Calculations on NiPd4Al (space group Cmmm) with r2SCAN meta-GGA yield a bulk modulus of 177 GPa.
Calculations on Ba$_4$Cu$_3$O$_6$F$_2$ (space group I4/mmm) with r2SCAN+U yield a shear modulus of 45 GPa and a Young's modulus of 117 GPa.
Calculations on the Zr$_2$W$_3$Re (02$\bar{2}$1) surface (space group R$\bar{3}$m) with r2SCAN meta-GGA yield a surface energy of 3.16 J/m².
With r2SCAN+U, we obtain for ZnMo2O4 (space group P2) a volume of 12.4 Å³ per atom.
Calculations on Mg$_4$InPTe$_4$ (space group Imm2) with HSE06 hybrid DFT yield a calculated least direct gap of 2.26 eV, a density of 3.92 g/cm³ and an energy above competing phases of 42 meV/atom.
Calculations on Zn$_2$(NH$_2$)F$_3$ (space group Cmcm) with HSE06 hybrid DFT yield a volume of 13.3 Å³ per atom.
Calculations on the (120) surface of InAl3N4 (space group Pmn21) with r2SCAN meta-GGA yield a surface energy of 2.10 J/m².
Calculations on Na$_2$TiN$_2$ (space group C2/c) with r2SCAN meta-GGA yield a bulk modulus of 69 GPa.
With r2SCAN meta-GGA, we obtain for Mo2Pt (space group C2/m) a volume of 15.4 Å³ per atom.
Calculations on the Na$_2$InCr$_2$S$_6$ (0 0 1) surface (space group C2/m) (slab: large) with r2SCAN meta-GGA yield an adsorption energy of H by r2SCAN of -0.48 eV, an adsorption energy of OH by r2SCAN of 0.50 eV and an adsorption energy of H less that of OH by r2SCAN of -0.98 eV.
With r2SCAN meta-GGA, we obtain for SrCa$_2$Cd$_2$As$_2$Se$_2$ (space group R$\bar{3}$m) an energy of formation of -1.45 eV per atom.
Calculations on Sc$_2$Mg$_2$Zr$_4$Nb$_2$Al$_9$ (space group P$\bar{6}$m2) with r2SCAN meta-GGA yield an energy of formation of -0.44 eV per atom.